Calculations on Si-H scission by HF2⁻ (aq., Si(SiH3)(SnH3)(OH)-H cluster for SiGeSn) (with 3 extra explicit water molecules and 1 M etchant, via an associative route) with r²SCAN-D4/SMD//B3LYP-D4 (remark: this method missed its lab check; the change with temperature is unreliable) yield a log10 of the Eyring rate constant per bond (s⁻¹) at 80 °C and 1 M etchant of 3.7. With PBE0-D3(BJ)/SMD//B3LYP-D4, we obtain for Si–O bond cleavage in SiF3-OSiH3 (a cluster model of SiO2) by HF2⁻ in aqueous solution (with 3 extra explicit water molecules and 1 M etchant, via an associative route) (remark: this method missed its lab check; the change with temperature is unreliable) a log10 of the Eyring rate constant per bond (s⁻¹) at 80 °C and 1 M etchant of 7.7. With r²SCAN-D4/SMD//B3LYP-D4, we obtain for aqueous-phase Si–N bond scission in the SiCN cluster model Si(CH3)2(NH2)-NHSiH3 by HO2⁻ without O–O cleavage in the anion (with 3 extra explicit water molecules and 1 M etchant, via an associative route) (remark: this method missed its lab check; the change with temperature is unreliable; ωB97M-V's Si-N barriers are far below those from measured etch rates) a log10 of the Eyring rate constant per bond (s⁻¹) at 80 °C and 1 M etchant of 1.4. With r²SCAN-D4/SMD//B3LYP-D4, we obtain for the aqueous cleavage of the Si-Si bond of Si(OH)3-SiH2PH2 (a cluster model of phosphorus-doped silicon) by OH⁻ (3 further explicit waters, etchant at 1 mol/L, associative path) (remark: this method missed its lab check; the change with temperature is unreliable) a log10 of the Eyring rate constant per bond (s⁻¹) at 80 °C and 1 M etchant of 4.4. With ωB97M-V/C-PCM//B3LYP-D4, we obtain for the Si-Si bond-cleavage reaction of SiH(OH)-SiH2 in the ring SiH(OH)(SiH2)5 with HF2⁻ in aqueous medium (a-Si cluster model) (with 3 extra explicit water molecules and 1 M etchant, via an associative route) (remark: this method missed its lab check; the change with temperature is unreliable) a log10 of the Eyring rate constant per bond (s⁻¹) at 80 °C and 1 M etchant of 3.7. Calculations on H3PO4-assisted hydrolysis of the Si–Ge bond in the SiGe cluster model SiH2(OH)-GeH3 in aqueous solution (3 extra explicit H2O, [etchant] = 1 M, direct route, no adduct) with ωB97M-V/C-PCM//B3LYP-D4 (remark: this method missed its lab check; the change with temperature is unreliable; ωB97M-V's barriers for Ge and SiGe are far above those from measured etch rates) yield a log10 of the Eyring rate constant per bond (s⁻¹) at 80 °C and 1 M etchant of -4.4 and a log10 of the Eyring rate constant per bond (s⁻¹) at 160 °C and 1 M etchant of -2.9. With PBE0-D3(BJ)/SMD//B3LYP-D4, we obtain for the oxidation of the Si–Si bond in the silicon cluster model SiF3–Si(OH)3 by aqueous peracetic acid (3 extra explicit H2O, [etchant] = 1 M, multistep oxidation pathway) (remark: this method missed its lab check; the change with temperature is unreliable) a log10 of the Eyring rate constant per bond (s⁻¹) at 80 °C and 1 M etchant of 7.8. Calculations on the aqueous cleavage of the Si-O bond of SiF-O at a corner of the prism Si6O9, on the edge between its two triangles, whose other corners bear H (a cluster model of SiO2) by acid hydrolysis with H3O⁺ (with 3 extra explicit water molecules and 1 M etchant, via an associative route) with PBE0-D3(BJ)/SMD//B3LYP-D4 (remark: this method missed its lab check; the change with temperature is unreliable; a structure keeps a stray imaginary mode; probably too high, as the hydronium must stay beside the bond) yield a log10 of the Eyring rate constant per bond (s⁻¹) at 80 °C and 1 M etchant of -5.2 and a log10 of the Eyring rate constant per bond (s⁻¹) at 160 °C and 1 M etchant of -3.8. With PBE0-D3(BJ)/SMD//B3LYP-D4, we obtain for Si–O bond cleavage in Si(OH)3-OSi(OH)3 (a cluster model of SiO2) by H3PO4 together with H3O⁺ in aqueous solution (reactants plus 3 explicit H2O, preformed etchant complex conc. 1 M, associative mechanism) (remark: this method missed its lab check; the change with temperature is unreliable) a log10 of the reaction rate per bond in 1/s from the Eyring equation at 80 °C with the preassociated etchant complex at 1 M of 1.4 and a log10 of the reaction rate per bond in 1/s from the Eyring equation at 160 °C with the preassociated etchant complex at 1 M of 1.2. With ωB97M-V/C-PCM//B3LYP-D4, we obtain for the aqueous cleavage of the Si-O bond of SiF3-OSiH3 (a cluster model of SiO2) by acid hydrolysis with H3O⁺ (no further explicit waters, etchant at 1 mol/L, associative path) (remark: this method missed its lab check; the change with temperature is unreliable; with so few waters the barrier may be far off) a log10 of the Eyring rate constant per bond (s⁻¹) at 80 °C and 1 M etchant of -2.9 and a log10 of the Eyring rate constant per bond (s⁻¹) at 160 °C and 1 M etchant of -1.1. With ωB97M-V/C-PCM//B3LYP-D4, we obtain for the aqueous cleavage of the Si-N bond of Si(OSi(OH)3)(OH)2-NHSiH3 (a cluster model of nitride with silica on it) by HF with HCl (reactants plus 3 explicit H2O, preformed etchant complex conc. 1 M, associative mechanism) (remark: this method missed its lab check; the change with temperature is unreliable; ωB97M-V's Si-N barriers are far below those from measured etch rates) a log10 of the reaction rate per bond in 1/s from the Eyring equation at 80 °C with the preassociated etchant complex at 1 M of 9.5. With LC-ωPBE-D3(BJ)/SMD//B3LYP-D4, we obtain for the aqueous oxidation of the Si-Si bond of Si(BH3⁻)(SiH3)(OH)-SiH3 (a cluster model of silicon with boron) by peracetic acid (microsolvated by 3 additional waters, 1 mol/L etchant, concerted oxidation) (remark: this method missed its lab check; the change with temperature is unreliable) a log10 of the Eyring rate constant per bond (s⁻¹) at 80 °C and 1 M etchant of -5.0. Calculations on the aqueous cleavage of the Sn-O bond of Sn(OH)3-OSn(OH)2CH3 (a cluster model of a tin-oxo resist) by HF2⁻ (3 further explicit waters, etchant at 1 mol/L, a path on which the metal first binds the new group) with LC-ωPBE-D3(BJ)/SMD//B3LYP-D4 (remark: this method missed its lab check; the change with temperature is unreliable; the metal has fewer neighbors than in many solids, so may react far more easily than its film; the metal may hold too few waters; ωB97M-V's barriers on metals are below measured ones; forms with a further bridge, which can be much lower, were left out) yield a log10 of the Eyring rate constant per bond (s⁻¹) at 80 °C and 1 M etchant of 5.7. With PBE0-D3(BJ)/SMD//B3LYP-D4, we obtain for acid hydrolysis of the Ta–O bond in the Ta2O5 cluster model TaO(OH)2-OTaO(OH)2 by aqueous H3O⁺ (3 additional explicit water molecules, 1 M etchant, hydrolysis) (remark: this method missed its lab check; the change with temperature is unreliable; the metal has fewer neighbors than in many solids, so may react far more easily than its film; the metal may hold too few waters; ωB97M-V's barriers on metals are below measured ones; forms with a further bridge, which can be much lower, were left out) a log10 of the Eyring rate constant per bond (s⁻¹) at 80 °C and 1 M etchant of 3.5 and a log10 of the Eyring rate constant per bond (s⁻¹) at 160 °C and 1 M etchant of 5.2. Calculations on H3PO4 attack on a Zr(OH)3-OZr(OH)3 cluster representing ZrO2 with Zr–O bond rupture in aqueous medium (2 additional explicit H₂O, etchant at 1 mol L⁻¹, path starting with binding of the new group at the metal center) with PBE0-D3(BJ)/SMD//B3LYP-D4 (remark: this method missed its lab check; the change with temperature is unreliable; another path, with a much lower barrier, may be taken instead; the metal has fewer neighbors than in many solids, so may react far more easily than its film; the metal may hold too few waters; ωB97M-V's barriers on metals are below measured ones; forms with a further bridge, which can be much lower, were left out) yield a log10 of the Eyring rate constant per bond (s⁻¹) at 80 °C and 1 M etchant of 6.5 and a log10 of the Eyring rate constant per bond (s⁻¹) at 160 °C and 1 M etchant of 7.7. Calculations on the aqueous oxidation of the Ge-Ge bond of GeH(GeH3)(OH)-GeH3 (a cluster model of germanium) by H2SO5 (3 further explicit waters, etchant at 1 mol/L, its parts already together, multistep oxidation) with ωB97M-V/C-PCM//B3LYP-D4 (remark: this method missed its lab check; the change with temperature is unreliable; B3LYP-D4 and ωB97M-V disagree, so the saddle may be misplaced; probably too high, as this functional overestimates saddles with a long O-O bond; ωB97M-V's barriers for Ge and SiGe are far above those from measured etch rates) yield a log10 of the reaction rate per bond in 1/s from the Eyring equation at 80 °C with the preassociated etchant complex at 1 M of -5.7 and a log10 of the reaction rate per bond in 1/s from the Eyring equation at 130 °C with the preassociated etchant complex at 1 M of -4.5. Calculations on HBr attack on a GaCl2(H2O)-AsH2 cluster representing GaAs with Ga–As bond rupture in aqueous medium (via initial addition of the incoming ligand to the metal, 1 M etchant as a preformed complex, 3 added explicit waters) with LC-ωPBE-D3(BJ)/SMD//B3LYP-D4 (remark: this method missed its lab check; the change with temperature is unreliable; the metal has fewer neighbors than in many solids, so may react far more easily than its film; the metal may hold too few waters; ωB97M-V's barriers on metals are below measured ones) yield a log10 of the reaction rate per bond in 1/s from the Eyring equation at 80 °C with the preassociated etchant complex at 1 M of 5.9. With ωB97M-V/C-PCM//B3LYP-D4, we obtain for the O-O-bond-conserving cleavage of the Si-N bond of Si(OH)3-NHSi(OH)3 by anionic HO2⁻ in water (cluster model of silicon nitride) (with 3 extra explicit water molecules and 1 M etchant, via an associative route) (remark: this method missed its lab check; the change with temperature is unreliable; ωB97M-V's Si-N barriers are far below those from measured etch rates) a log10 of the Eyring rate constant per bond (s⁻¹) at 80 °C and 1 M etchant of 4.9. With r²SCAN-D4/SMD//B3LYP-D4, we obtain for Si–O bond cleavage in Si(OSiH3)3-OSiH3 (a cluster model of SiO2) by H2PO4⁻ in aqueous solution (with 3 extra explicit water molecules and 1 M etchant, via an associative route) (remark: this method missed its lab check; the change with temperature is unreliable) a log10 of the Eyring rate constant per bond (s⁻¹) at 80 °C and 1 M etchant of 2.4 and a log10 of the Eyring rate constant per bond (s⁻¹) at 160 °C and 1 M etchant of 2.3. With PBE0-D3(BJ)/SMD//B3LYP-D4, we obtain for the hydrolytic cleavage in water of the silicon–fluorine bond on a halogen-etched silicon surface modeled as a Si(SiH3)3–F cluster (2 additional explicit water molecules, pure water, associative mechanism) (remark: this method missed its lab check; the change with temperature is unreliable) a log10 of the Eyring rate constant per bond (s⁻¹) in pure water at 80 °C of 0.1 and a log10 of the Eyring rate constant per bond (s⁻¹) in pure water at 160 °C of 0.7. Calculations on the oxidation of the Ga–As bond in Ga(OH)2(H2O)-AsH2 (a cluster model of GaAs) by aqueous H2O2 in the presence of H3O⁺ (microsolvated by 3 additional waters, 1 M etchant with its components preassociated, oxidation via a stepwise route) with LC-ωPBE-D3(BJ)/SMD//B3LYP-D4 (remark: this method missed its lab check; the metal has fewer neighbors than in many solids, so may react far more easily than its film; the metal may hold too few waters; ωB97M-V's barriers on metals are below measured ones) yield a log10 of the reaction rate per bond in 1/s from the Eyring equation at 25 °C with the preassociated etchant complex at 1 M of -9.6. With r²SCAN-D4/SMD//B3LYP-D4, we obtain for aqueous OH⁻ attack on the Si-H bond of Si(SiH3)(OH)2-H, a cluster model of silicon, in the presence of N(CH3)4⁺ (reactants plus 3 explicit H2O, preformed etchant complex conc. 1 M, associative mechanism) (remark: this method missed its lab check; the change with temperature is unreliable) a log10 of the reaction rate per bond in 1/s from the Eyring equation at 80 °C with the preassociated etchant complex at 1 M of 6.2. Calculations on the wet-etch step in which liquid water breaks the Si-H bond of the silicon model cluster Si(SiH3)3-H (direct mechanism in pure water, no adduct, 6 extra explicit H2O) with ωB97M-V/C-PCM//B3LYP-D4 (remark: this method missed its lab check; the change with temperature is unreliable) yield a log10 of the Eyring rate constant per bond (s⁻¹) in pure water at 80 °C of -11.6 and a log10 of the Eyring rate constant per bond (s⁻¹) in pure water at 160 °C of -8.7. Calculations on Si-H bond oxidation by peracetic acid (CH3CO3H) together with HF in water, with the Si(SiH3)F2-H cluster representing silicon (microsolvated by 3 additional waters, 1 M etchant with its components preassociated, oxidation via a stepwise route) with ωB97M-V/C-PCM//B3LYP-D4 (remark: this method missed its lab check; the change with temperature is unreliable) yield a log10 of the reaction rate per bond in 1/s from the Eyring equation at 80 °C with the preassociated etchant complex at 1 M of -1.6. With ωB97M-V/C-PCM//B3LYP-D4, we obtain for HF attack on a Zr(OH)3-OZr(OH)3 cluster representing ZrO2 with Zr–O bond rupture in aqueous medium (6 additional explicit H₂O, etchant at 1 mol L⁻¹, path starting with binding of the new group at the metal center) (remark: this method missed its lab check; the change with temperature is unreliable; the vibrations don't confirm a saddle; the metal has fewer neighbors than in many solids, so may react far more easily than its film; the metal may hold too few waters; ωB97M-V's barriers on metals are below measured ones; forms with a further bridge, which can be much lower, were left out) a log10 of the Eyring rate constant per bond (s⁻¹) at 80 °C and 1 M etchant of 2.8. Calculations on the aqueous cleavage of the Si-O bond of Si(OH)2-O in the ring Si(OH)2O(SiH2O) (a cluster model of strained SiO2) by HF with H3PO4 (3 further explicit waters, etchant at 1 mol/L, its parts already together, associative path) with LC-ωPBE-D3(BJ)/SMD//B3LYP-D4 (remark: this method missed its lab check; the change with temperature is unreliable) yield a log10 of the reaction rate per bond in 1/s from the Eyring equation at 80 °C with the preassociated etchant complex at 1 M of 8.0 and a log10 of the reaction rate per bond in 1/s from the Eyring equation at 160 °C with the preassociated etchant complex at 1 M of 7.1. Calculations on HF attack on a Ge(SiH3)(OH)2-SiH3 cluster representing SiGe with Ge–Si bond rupture in aqueous medium (with 6 extra explicit water molecules and 1 M etchant, via an associative route) with r²SCAN-D4/SMD//B3LYP-D4 (remark: this method missed its lab check; the change with temperature is unreliable; ωB97M-V's barriers for Ge and SiGe are far above those from measured etch rates) yield a log10 of the Eyring rate constant per bond (s⁻¹) at 80 °C and 1 M etchant of -9.1. Calculations on the aqueous cleavage of the Al-N bond of Al(OH)2(H2O)-NHAl(OH)2(H2O) (a cluster model of AlN) by HCl (3 further explicit waters, etchant at 1 mol/L, its parts already together, direct path with no adduct) with DLPNO-CCSD(T)/CBS//B3LYP-D4 plus ωB97M-V/SMD solvation (remark: this method missed its lab check; the change with temperature is unreliable; the metal has fewer neighbors than in many solids, so may react far more easily than its film; the metal may hold too few waters; ωB97M-V's barriers on metals are below measured ones; forms with a further bridge, which can be much lower, were left out) yield a log10 of the reaction rate per bond in 1/s from the Eyring equation at 80 °C with the preassociated etchant complex at 1 M of 3.7. Calculations on Ge–Si bond cleavage in GeH(SiH3)2-SiH3 (a cluster model of SiGe) by HF together with H3O⁺ in aqueous solution (3 explicit H2O added, c(etchant) = 1 mol/L, etchant parts already associated, dissociative) with ωB97M-V/C-PCM//B3LYP-D4 (remark: this method missed its lab check; the change with temperature is unreliable; ωB97M-V's barriers for Ge and SiGe are far above those from measured etch rates) yield a log10 of the reaction rate per bond in 1/s from the Eyring equation at 80 °C with the preassociated etchant complex at 1 M of -16.9. Calculations on the aqueous cleavage of the Si-N bond of Si(NH2)F2-NHSiH3 (a cluster model of silicon nitride) by F⁻ with NH4⁺ (3 further explicit waters, etchant at 1 mol/L, its parts already together, associative path) with LC-ωPBE-D3(BJ)/SMD//B3LYP-D4 (remark: this method missed its lab check; the change with temperature is unreliable; probably overstates the barrier, as another protonated group would leave first; ωB97M-V's Si-N barriers are far below those from measured etch rates) yield a log10 of the reaction rate per bond in 1/s from the Eyring equation at 80 °C with the preassociated etchant complex at 1 M of 7.0. With r²SCAN-D4/SMD//B3LYP-D4, we obtain for the aqueous cleavage of the Si-O bond of Si(OH)3-OB(OH)2 (a cluster model of borosilicate glass) by HF with H3PO4 (3 further explicit waters, etchant at 1 mol/L, its parts already together, associative path) (remark: this method missed its lab check; the change with temperature is unreliable) a log10 of the reaction rate per bond in 1/s from the Eyring equation at 80 °C with the preassociated etchant complex at 1 M of 3.2 and a log10 of the reaction rate per bond in 1/s from the Eyring equation at 160 °C with the preassociated etchant complex at 1 M of 3.0. Calculations on the aqueous oxidation of the Si-Si bond of SiHF-Si on an edge of a ten-atom cage cut from silicon and capped with H, as on a (100) face (a cluster model of silicon) by H2O2 with NH3 (3 further explicit waters, etchant at 1 mol/L, its parts already together, multistep oxidation) with LC-ωPBE-D3(BJ)/SMD//B3LYP-D4 (remark: this method missed its lab check; the change with temperature is unreliable) yield a log10 of the reaction rate per bond in 1/s from the Eyring equation at 80 °C with the preassociated etchant complex at 1 M of 5.0.